1. Hf2CH (R-3m), (11-20) surface, 9.8 Å film: DFT (PBE) (remark: doubtful: it includes the strain energy of another functional's geometry) surface energy per unit area 2.7 J/m²
2. scandium indium gallium oxide (ScInGa2O6) (P-3m1), (10-10) slab, 11.5 Å slab: PBE+rVV10L (remark: doubtful: it includes the strain energy of another functional's geometry) surface energy per unit area 1.1 J/m²
3. cadmium zinc oxide (CdZnO2) (Pmc21), (010) slab, 18.0 Å slab: DFT (PBEsol) surface energy per unit area 0.9 J/m²
4. SnGeO4 (P21/c), (001) slab, 10.2 Å slab: r2SCAN meta-GGA (remark: doubtful: it includes the strain energy of another functional's geometry) surface energy per unit area 1.7 J/m²
5. TlBiSeTe (R3m), (11-20) slab, 6.5 Å slab: DFT-LDA (remark: doubtful: it includes the strain energy of another functional's geometry) surface energy per unit area 0.6 J/m²
6. Zr2O2STe (P21), (100) slab, 17.4 Å slab: MACE-MPA-0 (machine-learned potential) surface energy per unit area 0.6 J/m²
7. yttrium titanium silicide (YTiSi) (P4/nmm), (100) slab, 4.0 Å slab: PET-OMat-S (machine-learned potential) surface energy per unit area 1.4 J/m²
8. LaOBiTe2 (P4/nmm), (110) surface, 8.5 Å film: DFT (PBEsol) surface energy per unit area 0.5 J/m²
9. wurtzite InN (P63mc), (11-20) slab, 10.6 Å slab: r2SCAN meta-GGA (remark: doubtful: it includes the strain energy of another functional's geometry) surface energy per unit area 1.5 J/m²
10. α-WP2, (100) slab, 3.7 Å slab: DFT (PBEsol) surface energy per unit area 1.8 J/m²
11. In2GaAs3 (P3m1), (11-20) surface, 8.4 Å film: DFT (PBEsol) surface energy per unit area 0.5 J/m²
12. MnFeNi2 (I-4m2), (100) surface, 3.6 Å film: DFT (PBE) surface energy per unit area 1.9 J/m²